First-principles data

KMn2O4 (P21/m, No. 11)
functional: r²SCAN
ΔE_f: -2.09 eV per atom

CsOs2P2 (I4/mmm, No. 139), ISPIN = 1
functional: r²SCAN
ΔE_f: -0.47 eV per atom

LaOs2B2 (Fddd, No. 70)
functional: PBE
ΔE_f: -0.44 eV per atom

Ta9W2B8 (Immm, No. 71)
functional: PBE
ΔE_f: -0.70 eV per atom